Computed values

Mg3(AsO4)2·8H2O (space group C2/m) by r2SCAN+rVV10 → atomic volume 8 Å3/atom
tetragonal PuFrO4 (space group P4/mmm, #123) by r2SCAN+U → atomic volume 19 Å3/atom
monoclinic ZnTiVP3O12 (space group Cc, #9) by r2SCAN+U → atomic volume 12 Å3/atom
orthorhombic RhSr2O5 (space group Pnma, #62) by r²SCAN → atomic volume 13 Å3/atom
cubic Cd3CaCs4Cl12 (space group Im-3m, #229) by r2SCAN+rVV10 → atomic volume 29 Å3/atom
MgIrPdAl (space group F-43m) by r²SCAN → atomic volume 14 Å3/atom
NaCa2AcS4 (space group P2/m) by r2SCAN+rVV10 → atomic volume 25 Å3/atom
tetragonal Y5Sb4Se (space group I4/mmm, #139) by r2SCAN+rVV10 → atomic volume 28 Å3/atom